First-principles data

| Formula | System | Method | Remark | ΔG° at 25 °C [kJ mol⁻¹] |
|---|---|---|---|---|
| aqueous conversion of [CrF2(H2O)3] (square pyramidal, quintet) to [CrF2(H2O)2] (square planar, quintet) | H₂O(l) used to balance the equation | ωB97M-V/SMD//B3LYP-D4 with no outer waters | not checked against measurements | -0.1 |
| aqueous conversion of [Ni(C3H3O4)(H2O)4]⁺ (octahedral, triplet, ligand bound by 2 carboxyl O, protonated at carboxyl O) to [Ni(C3H3O4)(H2O)5]⁺ (octahedral, triplet, ligand bound by 1 carboxyl O, protonated at carboxyl O) | balanced by liquid water; ligand, in any protonation state: malonate | PBE0-D3(BJ)/SMD//B3LYP-D4 with no outer waters | not checked against measurements | -0.4 |
| aqueous conversion of [AlCl2(OH)(H2O)3] (octahedral, singlet) to [AlCl2(OH)(H2O)] (tetrahedral, singlet) | H₂O(l) used to balance the equation | LC-ωPBE-D3(BJ)/SMD//B3LYP-D4 with no outer waters | not checked against measurements | -10.3 |
| the aqueous conversion of [Cu(C3H3NS)(H2O)5]²⁺ (octahedral, doublet, ligand bound by 1 ring N) to [Cu(C3H3NS)(H2O)3]²⁺ (square planar, doublet, ligand bound by 1 ring N) | balanced by liquid water; ligand, in any protonation state: thiazole | PBE0-D3(BJ)/SMD//B3LYP-D4 with no outer waters | not checked against measurements | 21.5 |
| aqueous conversion of [Co(C2H8N2)(H2O)4]³⁺ (octahedral, singlet, ligand bound by 2 amine N) to [Co(C2H9N2)(OH)(H2O)4]³⁺ (octahedral, singlet, ligand bound by 1 amine N, protonated at amine N) | balanced by liquid water; ligand, in any protonation state: ethylenediamine | LC-ωPBE-D3(BJ)/SMD//B3LYP-D4 with no outer waters | not checked against measurements | 44.7 |
| aqueous conversion of [Sb(OH)3] (trigonal pyramidal, singlet) to [Sb(OH)3(H2O)] (seesaw, singlet) | H₂O(l) used to balance the equation | LC-ωPBE-D3(BJ)/SMD//B3LYP-D4 with no outer waters | not checked against measurements | 12.9 |
| aqueous conversion of [Ta(C4H2O4)(OH)3(H2O)] (octahedral, singlet, ligand bound by 2 carboxyl O) to [Ta(C4H2O4)(OH)3(H2O)2] (octahedral, singlet, ligand bound by 1 carboxyl O) | balanced by liquid water; ligand, in any protonation state: maleate | r2SCAN-D4/SMD//B3LYP-D4 with no outer waters | not checked against measurements | 11.5 |
| the aqueous conversion of [Fe(C2HO4)(H2O)5]²⁺ (octahedral, sextet, ligand bound by 1 carboxyl O, protonated at carboxyl O) to [Fe(C2HO4)(H2O)4]²⁺ (octahedral, sextet, ligand bound by 2 carboxyl O, protonated at carboxyl O) | balanced by liquid water; ligand, in any protonation state: oxalate | ωB97M-V/SMD//B3LYP-D4 with 12 explicit outer waters and a learned potential's vibrations | not checked against measurements; unsure by about 10 kJ/mol | 7.0 |
| aqueous conversion of [CuF(H2O)5]⁺ (octahedral, doublet) to [CuF(H2O)4]⁺ (square pyramidal, doublet) | H₂O(l) used to balance the equation | r2SCAN-D4/SMD//B3LYP-D4 with no outer waters | not checked against measurements | 2.1 |
| aqueous conversion of [VOCl2(OH)(H2O)]⁻ (trigonal bipyramidal, doublet) to [VOCl2(OH)(H2O)2]⁻ (octahedral, doublet) | H₂O(l) used to balance the equation | ωB97M-V/SMD//B3LYP-D4 with 12 explicit outer waters and a learned potential's vibrations | not checked against measurements; unsure by about 10 kJ/mol | 5.0 |
| aqueous conversion of [Cu(C2H3N3)(H2O)2]⁺ (T-shaped, singlet, ligand bound by 1 ring N, protonated at ring N) to [Cu(C2H3N3)(H2O)]⁺ (linear, singlet, ligand bound by 1 ring N, protonated at ring N) | balanced by liquid water; ligand, in any protonation state: 1,2,3-triazole | ωB97M-V/SMD//B3LYP-D4 with no outer waters | not checked against measurements | -1.4 |
| aqueous conversion of [Co(C2H3N4)(H2O)5]⁺ (octahedral, quartet, ligand bound by 1 ring N) to [Co(C2H4N4)(OH)(H2O)4]⁺ (octahedral, quartet, ligand bound by 1 ring N, protonated at ring N) | balanced by liquid water; ligand, in any protonation state: 3-amino-1,2,4-triazole | PBE0-D3(BJ)/SMD//B3LYP-D4 with no outer waters | not checked against measurements | 7.2 |
| the aqueous conversion of [Bi(CH3N5)(OH)(H2O)5]²⁺ (distorted pentagonal bipyramidal, singlet, ligand bound by 1 ring N, protonated at ring N) to [Bi(CH3N5)(OH)(H2O)3]²⁺ (square pyramidal, singlet, ligand bound by 1 ring N, protonated at ring N) | balanced by liquid water; ligand, in any protonation state: 5-aminotetrazolate | r2SCAN-D4/SMD//B3LYP-D4 with no outer waters | not checked against measurements | -2.2 |
| aqueous conversion of [Si(C7H4O3)(OH)3]⁻ (trigonal bipyramidal, singlet, ligand bound by 1 carboxyl O and 1 phenolic O) to [SiO(C7H4O3)(OH)]⁻ (tetrahedral, singlet, ligand bound by 1 carboxyl O and 1 phenolic O) | balanced by liquid water; ligand, in any protonation state: salicylate | LC-ωPBE-D3(BJ)/SMD//B3LYP-D4 with no outer waters | not checked against measurements | 25.0 |
| aqueous conversion of [NbO(H3SiO4)(OH)3(H2O)]⁻ (octahedral, singlet, ligand bound by 1 O, protonated at O ×3) to [NbO(H3SiO4)(OH)3]⁻ (square pyramidal, singlet, ligand bound by 1 O, protonated at O ×3) | balanced by liquid water; ligand, in any protonation state: silicate | ωB97M-V/SMD//B3LYP-D4 with 12 explicit outer waters and a learned potential's vibrations | not checked against measurements; unsure by about 10 kJ/mol | 7.0 |
| the aqueous conversion of [MgF(OH)(H2O)4] (distorted octahedral, singlet) to [MgF(OH)(H2O)2] (tetrahedral, singlet) | balanced by liquid water | PBE0-D3(BJ)/SMD//B3LYP-D4 with no outer waters | not checked against measurements | -6.8 |
| aqueous conversion of [Al(C2H4NO2)2(H2O)2]⁺ (octahedral, singlet, ligand bound by 2 amine N and 2 carboxyl O) to [Al(C2H4NO2)(C2H5NO2)(OH)(H2O)2]⁺ (octahedral, singlet, ligand bound by 1 amine N and 2 carboxyl O, protonated at amine N) | balanced by liquid water; ligand, in any protonation state: glycinate | r2SCAN-D4/SMD//B3LYP-D4 with no outer waters | not checked against measurements | 9.5 |
| the aqueous conversion of [Sc(C5H7O2)(H2O)5]²⁺ (capped trigonal prismatic, singlet, ligand bound by 2 carbonyl O) to [Sc(C5H7O2)(H2O)4]²⁺ (octahedral, singlet, ligand bound by 2 carbonyl O) | balanced by liquid water; ligand, in any protonation state: acetylacetonate | PBE0-D3(BJ)/SMD//B3LYP-D4 with no outer waters | not checked against measurements | -7.9 |
| aqueous conversion of [Ge(HO2)2(OH)4]²⁻ (octahedral, singlet, ligand bound by 2 O, protonated at O ×2) to [Ge(HO2)(O2)(OH)3]²⁻ (trigonal bipyramidal, singlet, ligand bound by 2 O, protonated at O) | balanced by liquid water; ligand, in any protonation state: peroxide | LC-ωPBE-D3(BJ)/SMD//B3LYP-D4 with no outer waters | not checked against measurements | 9.2 |
| aqueous conversion of [In(C2H7O7P2)(H2O)4]²⁺ (octahedral, singlet, ligand bound by 2 phosphoryl O, protonated at alcohol O and phosphoryl O ×3) to [In(C2H7O7P2)(H2O)6]²⁺ (pentagonal bipyramidal, singlet, ligand bound by 1 phosphoryl O, protonated at alcohol O and phosphoryl O ×3) | balanced by liquid water; ligand, in any protonation state: 1-hydroxyethane-1,1-diphosphonate | LC-ωPBE-D3(BJ)/SMD//B3LYP-D4 with no outer waters | not checked against measurements | 43.8 |
| aqueous conversion of [Hf(HPO4)(OH)2(H2O)3] (pentagonal bipyramidal, singlet, ligand bound by 2 phosphoryl O, protonated at phosphoryl O) to [Hf(HPO4)(OH)2(H2O)3] (octahedral, singlet, ligand bound by 1 phosphoryl O, protonated at phosphoryl O) | ligand, in any protonation state: phosphate | LC-ωPBE-D3(BJ)/SMD//B3LYP-D4 with no outer waters | not checked against measurements | 5.3 |
| aqueous conversion of [Sb(C6H4O2)(OH)(H2O)] (seesaw, singlet, ligand bound by 2 phenolic O) to [Sb(C6H4O2)(OH)] (trigonal pyramidal, singlet, ligand bound by 2 phenolic O) | balanced by liquid water; ligand, in any protonation state: catecholate | r2SCAN-D4/SMD//B3LYP-D4 with no outer waters | not checked against measurements | -0.7 |
| aqueous conversion of [Cu(C2H3N3)(H2O)5]²⁺ (octahedral, doublet, ligand bound by 1 ring N, protonated at ring N) to [Cu(C2H3N3)(H2O)4]²⁺ (square pyramidal, doublet, ligand bound by 1 ring N, protonated at ring N) | balanced by liquid water; ligand, in any protonation state: 1,2,3-triazole | r2SCAN-D4/SMD//B3LYP-D4 with no outer waters | not checked against measurements | 9.1 |
| aqueous conversion of [Zn(C3H4N2)2(H2O)4]²⁺ (octahedral, singlet, ligand bound by 2 ring N, protonated at ring N ×2) to [Zn(C3H4N2)2(H2O)2]²⁺ (tetrahedral, singlet, ligand bound by 2 ring N, protonated at ring N ×2) | balanced by liquid water; ligand, in any protonation state: imidazole | PBE0-D3(BJ)/SMD//B3LYP-D4 with no outer waters | not checked against measurements | -13.1 |